Calculated properties

| Crystal | Case | Functional | Remark | Bond dissociation energy at 0 K [eV] |
|---|---|---|---|---|
| separation of gas-phase Lu(OH) into neutral Lu and OH fragments | - | PBE0-D3(BJ)//ωB97X-D3(BJ) | not checked against measurements; an atom's spin-orbit lowering may be too small | 5.84 |
| gas-phase dissociation SiF(OMe) → Si(OMe) + F | - | PBE0-D3(BJ)//ωB97X-D3(BJ) | not checked against measurements | 6.30 |
| the gas-phase dissociation SiFBr → SiBr + F | - | PBE0-D3(BJ)//ωB97X-D3(BJ) | not checked against measurements | 6.05 |
| the gas-phase dissociation GaMe2(OEt) → GaMe(OEt) + CH3 | - | PBE0-D3(BJ)//ωB97X-D3(BJ) | not checked against measurements | 3.08 |
| gas-phase dissociation GeMe3F → GeMe2F + CH3 | - | B2GP-PLYP-D3(BJ)//ωB97X-D3(BJ) | not checked against measurements | 3.43 |
| gas-phase dissociation n-C5H12 → nBu + CH3 | parent molecule: pentane | ωB97M-V//ωB97X-D3(BJ) | not checked against measurements | 3.78 |
| vapor-phase CF₃SO₃H splitting into neutral CF₃SO₂ and OH fragments | parent molecule: trifluoromethanesulfonic acid | PBE0-D3(BJ)//ωB97X-D3(BJ) | not checked against measurements | 3.61 |
| the gas-phase dissociation SiOCl → SiCl + O | - | r²SCAN-D4//ωB97X-D3(BJ) | not checked against measurements | 5.82 |
| the gas-phase dissociation BF2(OH2) → BF2 + H2O | - | r²SCAN-D4//ωB97X-D3(BJ) | not checked against measurements | 0.30 |
| InCl(AsH₃) → In(AsH₃) + Cl (gas phase) | - | PBE0-D3(BJ)//ωB97X-D3(BJ) | not checked against measurements | 4.44 |
| gas-phase dissociation AlCl2(NEtMe) → AlCl(NEtMe) + Cl | - | PBE0-D3(BJ)//ωB97X-D3(BJ) | not checked against measurements | 4.96 |
| vapor-phase In(CF₃)₂ splitting into neutral In(CF₃) and CF₃ fragments | - | B2GP-PLYP-D3(BJ)//ωB97X-D3(BJ) | not checked against measurements | 0.74 |